Q: What does PBEsol give for ordered In0.5Al0.5P0.5Sb0.5 in P3m1, trigonal?
A: The stiffness matrix element C33 is 119.0 GPa, the stiffness matrix element C44 is 21.55 GPa, the Hill-averaged Poisson ratio is 0.302, the calculated Vickers hardness (empirical relation) is 3.870 GPa, the longitudinal sound velocity vl (polycrystalline) is 4.459 km s⁻¹ and the polycrystalline transverse sound velocity is 2.376 km s⁻¹.

Task: estimate the PBEsol result for PbGaKS4 in I-4, tetragonal (keeping the KGaSnS4 lattice).
Answer: stiffness matrix element C33 21.71 GPa, stiffness matrix element C44 7.24 GPa, Hill-averaged Poisson ratio 0.305, longitudinal sound velocity vl (polycrystalline) 2.826 km s⁻¹, polycrystalline transverse sound velocity 1.497 km s⁻¹ and ΘD (elastic) 164.4 K